Computed values

compound & space group & method & result & experimental value \\
\hline
Ba4CaO5 & I4/mmm & DFT-PBE & density 5.336 g/cm3; average nearest-neighbor distance ⟨d$_{NN}$⟩ 2.571 angstrom; lattice parameter a 3.892 angstrom; c-axis length 27.51 angstrom; Ca-site bond length averaged over the 6 nearest neighbours 2.627 angstrom & - \\
lithium niobate-type magnesium titanate & - & DFT-PBEsol & density 3.928 g/cm3; average nearest-neighbor distance ⟨d$_{NN}$⟩ 1.888 angstrom; lattice parameter a 5.070 angstrom; c-axis length 13.69 angstrom; Ti-site bond length averaged over the 6 nearest neighbours 1.988 angstrom & a = 5.077, c = 13.716 Å (LiNbO3-type, quenched from 21 GPa and 1600 °C, measured at ambient pressure, powder X-ray diffraction); MgTiO3 (R-3): density 3.85 g/cm³ \\
WZr3Te8 & P-6m2 & rVV10 & density 6.724 g/cm3; average nearest-neighbor distance ⟨d$_{NN}$⟩ 2.905 angstrom; lattice parameter a 3.871 angstrom; c-axis length 28.13 angstrom; Zr-site bond length averaged over the 6 nearest neighbours 2.932 angstrom & - \\
GaAlAsSb & Pmm2 & DFT-PBEsol & density 4.718 g/cm3; average nearest-neighbor distance ⟨d$_{NN}$⟩ 2.526 angstrom; lattice parameter a 4.179 angstrom; lattice constant b 4.180 angstrom; c-axis length 5.911 angstrom; As-site bond length averaged over the 4 nearest neighbours 2.498 angstrom & - \\
Pb2HfZrO6 & Fm-3m & DFT-r2SCAN & density 9.090 g/cm3; average nearest-neighbor distance ⟨d$_{NN}$⟩ 2.240 angstrom; lattice parameter a 8.292 angstrom; Pb-site bond length averaged over the 12 nearest neighbours 2.932 angstrom & - \\
BaCuO2 & Pmma & DFT-r2SCAN & density 6.092 g/cm3; average nearest-neighbor distance ⟨d$_{NN}$⟩ 2.126 angstrom; lattice parameter a 5.869 angstrom; lattice constant b 3.698 angstrom; c-axis length 5.849 angstrom; smallest separation between any copper atom and another atom 1.917 angstrom & - \\
C1 Hf1 N5 V5 & P3m1 & DFT-PBE & density 7.585 g/cm3; average nearest-neighbor distance ⟨d$_{NN}$⟩ 2.098 angstrom; lattice parameter a 2.848 angstrom; c-axis length 16.06 angstrom; V-site bond length averaged over the 6 nearest neighbours 2.093 angstrom & - \\
Sr2InTaO6 & C2/m & DFT-PBE & density 6.808 g/cm3; average nearest-neighbor distance ⟨d$_{NN}$⟩ 2.123 angstrom; lattice parameter a 10.01 angstrom; lattice constant b 5.804 angstrom; c-axis length 5.832 angstrom; β (conventional cell) 125.3 ° & - \\
Al1 C1 Hf2 & Imm2 & DFT-r2SCAN & density 10.62 g/cm3; average nearest-neighbor distance ⟨d$_{NN}$⟩ 2.262 angstrom; lattice parameter a 3.139 angstrom; lattice constant b 7.791 angstrom; c-axis length 5.064 angstrom; Al-site bond length averaged over the 2 nearest neighbours 2.128 angstrom & Al1 C1 Hf2 (P63/mmc): density 9.94 g/cm³ (theoretical density from lattice parameters) \\
LiF & I4/mmm & rev-vdW-DF2 & density 2.015 g/cm3; average nearest-neighbor distance ⟨d$_{NN}$⟩ 1.950 angstrom; lattice parameter a 2.756 angstrom; F-site bond length averaged over the 5 nearest neighbours 1.970 angstrom & LiF (cubic, Fm-3m): density 2.64 g/cm³ (298 K) \\
HfZr3Se8 & Amm2 & DFT-r2SCAN & density 6.245 g/cm3; average nearest-neighbor distance ⟨d$_{NN}$⟩ 2.668 angstrom; lattice parameter a 4.637 angstrom; lattice constant b 9.219 angstrom; c-axis length 13.48 angstrom; Se-site bond length averaged over the 2 nearest neighbours 2.671 angstrom & - \\
SrMgCuP2 & P3m1 & DFT-PBEsol & density 3.851 g/cm3; average nearest-neighbor distance ⟨d$_{NN}$⟩ 2.578 angstrom; lattice parameter a 4.062 angstrom; c-axis length 7.164 angstrom; P-site bond length averaged over the 4 nearest neighbours 2.480 angstrom & - \\